Computed values

Crystal	Space group	Case	Functional	Result
Li<sub>2</sub>CuBi	Fm-3m, cubic	-	GGA-PBEsol	average volume per atom 16.4 A^3/atom
colquiriite LiCaAlF<sub>6</sub>	-	-1.5% (0001) biaxial strain	GGA-PBEsol	ε<sub>zz</sub> (z normal to the (0001) plane) 1.493 %